Calculated properties

According to DD-PBE0 on r²SCAN+rVV10 geometries, perovskite SrTiO₃:Nd,Al (3 Nd_Sr + 3 Al_Ti per 8 f.u.) (P1, one SQS, σij = 0) (remark: not checked against measurements; 4f levels left out) has a calculated electronic band gap of 3.65 eV.
According to PBEsol, rs-GaN with 8.33 cation% Li and 16.7 cation% Si (zero stress, one Ga₃₆Si₈Li₄N₄₈ special quasirandom structure (SQS)) (remark: the same calculation in HSE06 missed its lab check) has a calculated electronic band gap (counting any defect levels) of 1.11 eV.
According to HSE06 on r²SCAN+rVV10 geometries, Li and Hf co-doped wurtzite AlN (8.33% and 16.7% of cation sites, respectively) (zero stress, one Al₃₆Hf₈Li₄N₄₈ special quasirandom structure (SQS)) (remark: this method missed its lab check) has a calculated electronic band gap (counting any defect levels) of 2.70 eV.
At the HSE06 on r²SCAN+rVV10 geometries level, the polar Pca2₁ phase of HfO₂ with 6.25 cat.% Sc and compensating vacancies on 1.56% of O sites ((111)-oriented film at -3% epitaxial strain, biaxial, one Hf₃₀Sc₂O₆₃ special quasirandom structure, uniform switching through the Pbcm phase, oxygen ions passing through the cation planes) shows a calculated electronic band gap (at the transition state) of 4.71 eV.
According to HSE06 on r²SCAN+rVV10 geometries, anatase-type TiO₂ containing 1 interstitial H and 1 Ti-site Gd for every 16 formula units (cell relaxed to zero stress, most favorable configuration found, in space group Pm) (remark: not checked against measurements; 4f levels left out) has a calculated electronic band gap of 3.71 eV.
At the HSE06 on r²SCAN+rVV10 geometries level, In and Lu co-doped wurtzite AlN (4.17% and 4.17% of cation sites, respectively) (unstressed, one Al₄₄In₂Lu₂N₄₈ SQS, +P to −P along the lowest unconstrained path located, 48 f.u. switched) shows a calculated electronic band gap (at the transition state) of 4.45 eV.
According to HSE06 on r²SCAN+rVV10 geometries, Li and Hf co-doped wurtzite GaN (2.08% and 4.17% of cation sites, respectively) (zero stress, one Ga₄₅Hf₂LiN₄₈ special quasirandom structure (SQS)) (remark: this method missed its lab check) has a calculated electronic band gap (counting any defect levels) of 2.81 eV.
At the HSE06 on r²SCAN+rVV10 geometries level, Ca-substituted wurtzite ZnO (25% cation-site substitution) ((0001) film, +3% biaxial strain, one Zn₃₆Ca₁₂O₄₈ SQS) (remark: this method missed its lab check) shows a calculated electronic band gap (counting any defect levels) of 3.09 eV.